| Crystal | Method | Remark | Work function of the parted electrode [eV] | Unrelaxed work of separation [J/m²] |
|---|---|---|---|---|
| crystalline NbTaC2 deposited on a-ZrO2 | DFT (r2SCAN) | a learned potential made the glass | 3.568 | 2.068 |
| largely disordered NiTl deposited on a-HfO2 | DFT (r2SCAN) | a learned potential made the glass | 3.859 | 0.655 |